At the r2SCAN+rVV10 level, Al0.75Sc0.25N (wurtzite), Gd content 4.17% of cation sites (zero external stress, random alloy modelled by one Al34Sc12Gd2N48 SQS, no domain walls) (remark: not checked against measurements) shows an elastic constant C11 of 312 GPa, an elastic constant C12 of 146 GPa, an elastic constant C13 of 128 GPa, an elastic constant C33 of 244 GPa and an elastic constant C44 of 99 GPa.